Calculated properties

* Zr2InC MAX phase (#194): DFT-PBEsol density of states within about 0.4 eV of the Fermi level 0.331 states/eV per atom
* monoclinic TaNbAl6 (#12), Al-site Hg (next to 8 Al, 3 Nb and 1 Ta), on 1 of 18 sublattice sites: DFT-PBE density of states within about 0.4 eV of the Fermi level 0.222 states/eV per atom
* monoclinic TaNbP2 (#8): DFT-PBE density of states within about 0.4 eV of the Fermi level 0.219 states/eV per atom
* trigonal GeSi5C5Sn (#156): DFT (LDA) density of states within about 0.4 eV of the Fermi level 0.120 states/eV per atom